{"formula": "ordered Hg₀.₂Cd₀.₈Te", "sg": "R3m", "xc": "r2SCAN, on the structure from r2SCANh, of the electrons alone, at long wavelengths", "r2SCAN refractive index": 2.960, "optical birefringence from the r2SCAN functional": 0.081}
{"formula": "cubic spinel zinc gallate", "case": "temperature: 300, grain: 20, mass of: Ga, mass: 27.0", "xc": "Boltzmann equation in r2SCAN, with Ga's mass set to 27", "orientation-averaged phonon thermal conductivity at room temperature from the Boltzmann transport equation using r²SCAN and a modified mass for one element [W/m·K]": 23.99, "largest eigenvalue of κ_lat (r2SCAN, phonon BTE, T = 300 K, one element's mass altered) [W/m·K]": 23.99, "lattice thermal conductivity along the least conductive direction at room temperature (BTE, r2SCAN, one element's atomic mass modified) [W/m·K]": 23.99, "ratio of maximum to minimum directional lattice thermal conductivity at room temperature from the Boltzmann transport equation with r2SCAN and an altered atomic mass for one element": 1.00, "κ_lat (avg., isotopically pure, 300 K, r2SCAN-BTE, mass of one element modified) [W/m·K]": 24.58, "mean relative phonon linewidth at room temperature (BTE, r2SCAN, one element's mass changed) [%]": 1.20}
{"formula": "CdCa₂SrO₄", "sg": "Cmmm", "xc": "DFT (r2SCAN)", "formation energy from the elements [eV per atom]": -2.65}
{"formula": "AlZnAsS", "sg": "R3m", "xc": "HSE06+D3", "computed lowest direct bandgap [eV]": 2.34, "ρ_calc [g/cc]": 4.00, "energy above the lowest-energy combination of other phases [meV/atom]": 3}